First-principles data

Formula & Symmetry & Functional & Mean Bader basin volume (K) [Å³] & Mean Bader basin volume (I) [Å³] & Mean Bader basin volume (F) [Å³] \\
\hline
potassium tetrafluoroiodate(III) & I4/mcm & r²SCAN & 19.5 & 23.6 & 16.9 \\